At the HSE06 level, Ba4AsSe2Br (space group P2/m) (on the lattice of Ba4AsSe2Cl) shows a computed minimum direct energy gap of 1.085 eV.
According to r²SCAN, Ba2Br3ClH2 (space group Pm, No. 6) (remark: doubtful) has a CBM effective mass of 0.57 m0.
At the PET-MAD-S 1.6 (machine-learned potential) level, Hg4Se3Te (space group R3m) (+1.2% biaxial strain in the (11-20) plane) (remark: without LO-TO splitting) shows a maximum zone-center phonon frequency (no LO-TO splitting) of 170 cm-1.
At the r²SCAN level, CsI4In2Tl (space group P2/m, No. 10) shows a formation energy from the elements of -1.0 eV per atom.
According to MACE-MPA-0 (machine-learned potential), Ag2BaCa3Ir2N2 (space group Fmmm, No. 69) has a bulk elastic modulus of 57 GPa.
At the PBEsol level, greenockite (cadmium sulfide) (-0.5% [1-100] uniaxial strain) shows a strain energy E_s of 0.131 meV per atom and a uniaxial stress (+ tensile, − compressive) of -0.246 GPa.
According to PBEsol, I4KRb2Tl (space group P2/m, No. 10) (-2.4% [100] uniaxial strain) has a strain energy E_s of 0.778 meV per atom and a uniaxial stress (+ tensile, − compressive) of -0.223 GPa.
At the r²SCAN level, AgCu2O6ScY2 (space group C2, No. 5) shows a CBM effective mass of 0.74 m0.
At the LDA level, ScNi4Cu (space group F-43m) shows a formation energy from the elements of -0.3 eV per atom.
At the r2SCAN+D3(BJ) level, Ba2IBr3 (space group P-4m2) shows a highest Gamma-point phonon wavenumber of the calculated cell of 113.3 cm-1 and an E_mix (ref. BaI2 and BaBr2, both Fm-3m) of 19.95 meV per atom.
At the r²SCAN level, K2MgGeSe4 (space group I-42m) (+3.6% biaxial strain in the (110) plane, other dimensions held) shows a computed bandgap energy of 2.3 eV.
According to PBEsol, RbScTe2 (space group P6_3/mmc, No. 194) has a volume per atom of 33 Å³ per atom.